DFT results

r2SCAN+rVV10 run on low-cristobalite SiO2(101) with 4.9 single silanol groups per square nanometre, reaction O-WCl4* + Si2H6 → O-WHCl3* + SiH2(SiH3)Cl (ligand swap with a co-reactant; following O-H* + WCl5 → O-WCl4* + HCl; the grafted W is bonded to one O and one OH of the surface), A = 1.63 nm² per surface cell (remark: the reference surface relaxed to a lower form) finished: zero-point correction to the activation barrier (from the adsorbed state) = -0.02 eV, zero-point correction to the transition-state energy (relative to the separated reactants) = 0.01 eV, zero-point correction to the adsorption energy before reaction = 0.03 eV, zero-point correction to the reaction energy (from the separated reactants to the separated products) = -0.01 eV